{"formula": "non-crystalline In–Ga–Zn oxide with [In]:[Ga]:[Zn] = 1:3:2", "case": "O atom (bonded to 1 Ga and 2 Zn; 3.07 Å from the defect) at an O vacancy with one H 2.2 Å away (charge -1; as H on metal; the missing O was bonded to 3 Ga; the metals nearest to the vacant site are Ga at 1.6 Å, Ga at 1.6 Å, Ga at 2.5 Å, Ga at 3.2 Å and Ga at 3.3 Å)", "xc": "HSE06 on r2SCAN geometries", "remark": "such values missed their lab check; a learned potential made the glass; metals trap two of the electrons, and in HSE06 such forms are almost never as stable as charge +1", "quadrupole coupling C_Q of ¹⁷O [MHz]": 4.65}
{"formula": "isolated slab with 6 metal-atom layers built from bulk ferroelectric Pca21 ZrO2 in the (010) orientation", "case": "polar axis c, 2×1 cell, bare, doped with 2 La for Zr and 1 O vacancy per 54 Å² cell, dopants in the outermost cation layer", "xc": "r2SCAN+rVV10", "remark": "this method missed its lab check; includes a lasting rearrangement of the host; the doped film is only metastable with the dopants in the middle", "segregation energy from the film's middle (negative if favorable) [eV per La]": -0.617}
{"formula": "V_As–H pair near the Al2O3/In0.5Ga0.5As(001) heterointerface, cation-terminated substrate", "case": "2.0 Å into the In0.5Ga0.5As from interface 1, the upper cation-terminated (001) face of In0.5Ga0.5As against Al2O3", "xc": "HSE06 hybrid DFT", "remark": "one site in one model; the passivant doesn't stay bonded at the defect; this method missed its lab check", "isotropic In-115 hyperfine coupling of the atom with the most spin (charge state -1) [MHz]": -242.3}
{"formula": "a-In-Zn-O (cation ratio In:Zn = 1:5)", "case": "O atom (bonded to 4 Zn; 3.26 Å from the defect) at an O vacancy (charge 0; the missing O was bonded to 2 In and 2 Zn; nearest metals In at 1.2 Å, Zn at 2.0 Å, In at 2.5 Å, Zn at 2.7 Å and Zn at 3.6 Å)", "xc": "HSE06 on r2SCAN geometries", "remark": "such values missed their lab check; a learned potential made the glass", "quadrupole coupling C_Q of ¹⁷O [MHz]": 1.79}
{"formula": "antipolar orthorhombic (Pbca) HfO2 with N on 1.56% of the anion sites and F on 1.56% of the anion sites", "case": "stress-free, Hf32O62NF cell", "xc": "r2SCAN meta-GGA", "remark": "not checked against measurements", "shortest edge of the pseudocubic cell [Å]": 5.011, "middle edge of the pseudocubic cell [Å]": 5.071, "longest edge of the pseudocubic cell [Å]": 5.229}
{"formula": "H loss from SiH2I* to give SiHI* and H* on the Si-terminated (210) facet of HfSi (axis convention b < c < a)", "xc": "harmonic transition-state theory on rev-vdW-DF2", "remark": "this method missed its lab check on barriers; the barrier may be far too high, as the path may not begin at the reactant's lowest pose", "log10 of the forward rate constant in s⁻¹ (200 °C)": 8.7, "log10 of the forward rate constant in s⁻¹ (300 °C)": 9.5, "log10 of the forward rate constant in s⁻¹ (400 °C)": 10.0, "log10 of the backward rate constant in s⁻¹ (300 °C, per site at unit coverages)": 9.8}
{"formula": "bare (10-10) face of GaN", "case": "O atom (bonded to 2 O) of intact adsorbed O3, coverage 1.01 per nm²", "xc": "PBEsol ΔSCF on r2SCAN+rVV10 geometries", "remark": "its lab check passed, but had no case like this; at best metastable, as a reacted form is lower; less sure, as electrons probably drifted into a level that the hole pulls down", "core-level O 1s binding energy (from the vacuum level of the adsorbate-free surface, calibrated to one measured line) [eV]": 538.41}
{"formula": "indium aluminum phosphide (InAlP2)", "sg": "P-4m2, tetragonal", "case": "Cr_In, with the pure elements as reservoirs", "xc": "HSE06 hybrid DFT", "remark": "a hybrid suits this metal reservoir poorly; not checked against measurements", "formation energy with Fermi level in mid gap [eV]": 0.84, "most stable charge with Fermi level in mid gap [e]": -1, "formation energy with Fermi level at valence band top (charge +1) [eV]": 0.80, "formation energy with Fermi level at valence band top (charge 0) [eV]": 0.96, "formation energy with Fermi level at valence band top (charge -1) [eV]": 1.98, "formation energy with Fermi level at valence band top (charge -2) [eV]": 4.13}
{"formula": "hydroxylated monoclinic HfO2(-111) slab carrying 2.3 bridging and 2.3 terminal OH groups per square nanometer", "case": "band of the bend of OH bonded to two Hf (mixed with the antisymmetric Hf-O stretch of O bonded to two Hf; the 4th highest in wavenumber of 4 such; one mode per cell) at the reacting site after the step O-H* + Hf(OMe)4 → O-Hf(OMe)3* + MeOH, 1.3 nm² cell", "xc": "rev-vdW-DF2", "remark": "not checked against measurements; the product may have lower forms", "infrared intensity (per cell, field normal to the surface) [km/mol]": 40}
{"formula": "amorphous SiO2 with 4.1 OH per nm²", "case": "etch step (*O)SiF3 + Cl2(g) → *OCl + SiClF3(g) (Cl2 breaking the last Si-O back bond; once the site has reacted with 1 HF), at the Si that starts bonded to F at 1.56, F at 1.57, F at 1.58 and O at 1.59 Å, whose 1.59 Å bond breaks, 1.45 nm² cell", "xc": "transition-state theory on HSE06-D3(BJ)//r2SCAN+rVV10 with a ωB97M-V cluster correction", "remark": "r2SCAN+rVV10 missed its lab check on barriers; a lower path may exist; one patch of a glass that a learned potential made; one site of one small amorphous model; the surface is metastable, as it has a lower form", "log10 of the rate of crossing the barrier in s⁻¹ (from the gas at 1 Torr, per free site, 25 °C)": -58.1, "log10 of the rate of crossing the barrier in s⁻¹ (from the gas at 1 Torr, per free site, 250 °C)": -32.4, "log10 of the rate of crossing the barrier in s⁻¹ (from the gas at 1 Torr, per free site, 600 °C)": -18.6, "log10 of the rate constant of crossing the barrier in s⁻¹ (from the adsorbed state, 25 °C)": -53.1, "log10 of the rate constant of crossing the barrier in s⁻¹ (from the adsorbed state, 250 °C)": -25.3, "log10 of the rate constant of crossing the barrier in s⁻¹ (from the adsorbed state, 600 °C)": -10.5}
{"formula": "SiGe (F-43m) at 6.25% Se occupancy of the Ge site (1.5×10²¹ Se atoms per cm³)", "case": "ordered alloy, periodic array of neutral dopants, at the undoped r2SCAN lattice, no spin-orbit coupling", "xc": "LAK on r2SCAN geometries", "remark": "not checked against measurements; its carriers are neither clearly free nor bound", "shift of the valence band edge on doping (aligned at the host's cores) [eV]": -0.185, "spectral weight kept by the valence band edge [%]": 95, "share of the valence band edge on Se [%]": 3.2}
{"formula": "tantalum carbide (Ta2C)", "sg": "P-3m1, trigonal", "case": "Nb_Ta", "xc": "optB86b-vdW on r2SCAN geometries", "remark": "not checked against measurements", "solution energy (against bulk Nb and bulk Ta) [eV]": 0.16}
{"formula": "oxygen vacancy with an added nitrogen atom near the interface of orthorhombic HfO2(100) deposited on amorphous SiO2", "case": "0.7 Å into the orthorhombic HfO2 from interface 1", "xc": "HISS", "remark": "one site in one model; a metastable level in HSE06; the defect moves or rebonds away from this site; a nearby site is lower; a lower state of another sort isn't counted; includes a wider rearrangement of the stack; its depth differs with its charge; the same calculation in HSE06 missed its lab check", "transition level above valence band of orthorhombic HfO2 (+5/+4) [eV]": 2.55}
{"formula": "product complex of the gas-phase ligand exchange Ir(hfac)(CO)2 + AlCl3 → IrCl(CO)2 + Al(hfac)Cl2", "case": "singlet; hfac: hexafluoroacetylacetonate", "xc": "PBE0-D3(BJ)//ωB97X-D3(BJ)", "remark": "not checked against measurements", "enthalpy at 298 K relative to the separated reactants [kJ/mol]": -146.9}
{"formula": "the reaction SiH3CH3* → SiH2CH3* + H* on Si-terminated TaSi2(10-12) precovered with 17.7 Ta per nm²", "case": "1.53 nm² cell", "xc": "RPBE//rev-vdW-DF2", "remark": "the layer has a lower arrangement that the search missed; further bonds break past the saddle", "energy of the transition state relative to the gas-phase reactant [eV]": -1.91, "energy of the transition state less that on the clean surface, both relative to the gas [eV]": -1.91}
{"formula": "amorphous In-Ga-Zn oxide (In:Ga:Zn = 5:1:6)", "case": "O atom (bonded to 4 Zn; 3.08 Å from the defect) at interstitial H (charge -1; as a hydroxyl; nearest metals Zn at 2.3 Å, Zn at 2.4 Å, Zn at 2.5 Å, In at 2.9 Å and Zn at 2.9 Å)", "xc": "HSE06 on r2SCAN geometries", "remark": "such values missed their lab check; a learned potential made the glass; it may ionize in a larger cell; metals trap two of the electrons, and in HSE06 such forms are almost never as stable as charge +1; includes a lasting rearrangement of the glass; the sign means little, as η is near 1", "quadrupole coupling C_Q of ¹⁷O [MHz]": 1.57}
{"formula": "gaseous Zr(SiH3)(NMe2)3", "case": "name: tris(dimethylamido)(silyl)zirconium", "xc": "ωB97M-V//ωB97X-D3(BJ)", "share of the orbital emptied by vertical ionization that lies outside the free atoms' occupied shells [%]": 5, "root-mean-square radius of the orbital emptied by vertical ionization [Å]": 1.8}
{"formula": "reaction [Ag(C3H2O4)(H2O)]⁻(aq) ⇌ [Ag(C3H2O4)(OH)]²⁻(aq) + H⁺(aq)", "case": "ligand, in any protonation state: malonate", "xc": "ωB97M-V/SMD//B3LYP-D4 with 12 explicit outer waters", "remark": "this method missed its lab check; the method's mean absolute error on like measurements is 1.6 log units", "pKa at 25 °C": 11.3, "standard Gibbs energy of reaction at 25 °C [kJ/mol]": 64.4}
{"formula": "InN (space group P63mc) with 2.78% C occupancy of the In sites (8.9×10²⁰ C atoms per cm³)", "case": "periodic array of neutral dopants, at the undoped r2SCAN lattice, site symmetry m, no spin-orbit coupling", "xc": "r2SCAN meta-GGA", "remark": "not checked against measurements", "Fermi level above the conduction band edge (undoped host with as many electrons in jellium) [eV]": 1.585}
{"formula": "β-Si3N4(0001):F,NH (6.0 and 6.0 nm⁻²)", "case": "C atom (in CH3; bonded to 3 H, and to Si of the surface) of reacted HfCp2Me2 (split into C11H13FHf (with F from the slab, with no bond to the surface) and CH3 (on Si)), coverage 0.67 per nm²", "xc": "HSE06 ΔSCF on r2SCAN+rVV10 geometries", "remark": "not checked against measurements; other products may be lower", "core-level C 1s binding-energy shift (relative to C bonded to 3 H and Hf in gaseous HfCp2Me2) [eV]": 0.98}
{"formula": "bilayer of a-HfO2 on top of a-InGaZnO4", "case": "O atom (bonded to 1 H at 0.97 Å and 3 Hf at 2.21 to 2.41 Å; bonded to the added H; 2.9 Å into the amorphous HfO2 from the interface) at interstitial H (charge +1; 3.3 Å into the amorphous HfO2 from the interface) in a stack", "xc": "HSE06 hybrid DFT", "remark": "one small model of the interface", "intrinsic-atomic-orbital (IAO) charge of O (ground state) [e]": -0.76}
{"formula": "fluorite CaF2", "case": "H_i, net spin 0 μB at charge +1 and 1 μB at charge 0", "xc": "HISS", "remark": "one charge is never the lowest (negative U); one vibration describes it poorly; such values missed their lab check", "Huang Rhys factor (charge +1, from the geometry of charge 0)": 91, "effective phonon energy (charge +1, along the +1/0 configuration coordinate) [meV]": 73, "effective phonon energy (charge 0, along the +1/0 configuration coordinate) [meV]": 42}
{"formula": "initially bare Ru(10-10), after adsorbing 1.1 Br per nm²", "case": "reaction Br(g) → Br(surface), 0.92 nm² cell", "xc": "r2SCAN+rVV10", "remark": "this method missed its lab check; r2SCAN+rVV10's magnetism here may be an artefact", "mean reaction energy (from zero up to this coverage) [eV]": -3.86}
{"formula": "diffusion of the pair of substitutional Al and a vacancy on Si sites along the coincidence interface of tetragonal MoSi2(110) with Ti-terminated TiN(111)", "case": "matched at 4:9 surface cells, rotated by 0.1°, TiN strained by 0.9% and 0.6%", "xc": "RPBE", "remark": "the same calculation in r2SCAN missed its lab check; an idealized interface", "segregation energy from the same defect in bulk MoSi2 (negative if bound) [eV]": -0.73}
{"formula": "reaction Ni(dmap)2* → Ni(CH3N(CH3)CH2C(CH3)O)(dmap)* + H* on Al/Ni-terminated NiAl(110) precovered with 12.2 Al per nm²", "case": "1.64 nm² cell, dmap: 1-dimethylamino-2-propoxide", "xc": "r2SCAN+rVV10//rev-vdW-DF2", "remark": "the same calculation in rev-vdW-DF2 missed its lab check on clean surfaces' barriers; the clean surface was searched harder than the layer; only an estimate, as no saddle converged; further bonds break past the saddle", "energy of the transition state less that on the clean surface, both relative to the gas [eV]": 0.03}
{"formula": "crystalline Si3Ge (P-4m2) with 1.9×10²⁰ cm⁻³ of N impurities at 1.56% Ge-site occupancy", "case": "ordered alloy, periodic array of neutral dopants, at the undoped r2SCAN lattice, site symmetry m, no spin-orbit coupling", "xc": "TASK on r2SCAN geometries", "remark": "not checked against measurements; another form is close in energy, and other methods may prefer it", "share of the conduction band edge on N [%]": 1.5, "spin splitting of the conduction band edge (minority minus majority) [eV]": -0.076}
{"formula": "bixbyite In2O3", "sg": "Ia-3", "case": "Se on O's site, net spin 0 μB at charge +2 and 1 μB at charge +1", "xc": "HSE06 hybrid DFT", "remark": "one charge is never the lowest (negative U); the host also self-traps holes; from an extrapolated curve; such barriers missed their lab check, and real ones can be far lower", "Marcus capture barrier (hole capture at charge +1) [eV]": 0.02}
{"formula": "Ni(CH2CHCH2)2 adsorbate on delta-Ni2Si(100) indexed with b < a < c, Ni termination, precovered with Si at 13.4 nm⁻²", "case": "1.05 nm² cell", "xc": "rev-vdW-DF2", "remark": "the surface itself rearranges", "net Bader charge on the adsorbate [e]": -1.32, "work function change on adsorption [eV]": -1.07, "highest harmonic wavenumber of the adsorbate [cm-1]": 3116}
{"formula": "hydroxylated α-Al2O3(0001), with 15.3 bridging OH per nm²", "case": "reaction O-H* + O-SiH(NMe2)2* → (O)2SiH(NMe2)* + HNMe2 (later ligand exchange; following O-H* + SiH(NMe2)3 → O-SiH(NMe2)2* + HNMe2; the grafted Si is bonded to one O of the surface), 1.37 nm² cell", "xc": "RPBE//r2SCAN+rVV10", "remark": "not checked against measurements", "reaction energy (to the separated products, at the best site found) [eV]": -0.74}
{"formula": "non-crystalline In–Ga–Zn oxide with [In]:[Ga]:[Zn] = 3:2:1", "case": "O atom (bonded to 1 In and 2 Zn; 3.24 Å from the defect) at an O vacancy (charge +2; the missing O was bonded to 1 In, 1 Ga and 2 Zn; nearest metals Ga at 2.3 Å, Zn at 2.3 Å, Zn at 2.5 Å, In at 2.6 Å and Zn at 3.1 Å)", "xc": "r2SCAN meta-GGA", "remark": "not checked against measurements; a learned potential made the glass; without the cell's charged background, about 0.2 eV higher per unit of positive charge; with the core hole its sign may differ", "initial-state O 1s binding-energy shift (relative to its element's mean in the defect-free film) [eV]": 0.04, "initial-state O 1s binding-energy shift (relative to the same atom without the defect) [eV]": 0.33}
{"formula": "a-InGaZnO4", "case": "reaction Ga-O + CH3OH → Ga-OCH3 + H-O of one molecule with one Ga-O bond, at one 1.91 Å bond picked for a low transition state, with the attacked Ga bonded to 5 O, and the leaving O to 2 Ga and 1 In at angles of 104° and 105° to the bond", "xc": "transition-state theory on r2SCAN+rVV10", "remark": "not checked against measurements; a learned potential made the glass; other bonds change too; may be several orders of magnitude too high; the search is unsure in glasses with a metal; rough, as the saddle's unstable mode wasn't resolved; no tunnelling or back reaction", "log10 of the rate per bond in s⁻¹ (in equilibrium with the gas at 1 bar, 25 °C)": -7.2}
{"formula": "wet-etch step in which aqueous H3O⁺ breaks the Si-Br bond of Si(SiH3)3-Br (a model cluster for silicon previously etched with a halogen) by acid hydrolysis", "case": "1 further explicit water, etchant at 1 mol/L, associative path", "xc": "PBE0-D3(BJ)/SMD//B3LYP-D4", "remark": "this method missed its lab check; rough, as its top isn't a saddle; with so few waters the barrier may be far off", "Gibbs energy barrier at 25 °C (largest rise from the reactants or any minimum reached first) [kJ/mol]": 123.1, "log10 of the Eyring rate per bond in s⁻¹ (25 °C, 1 mol/L of etchant)": -8.8}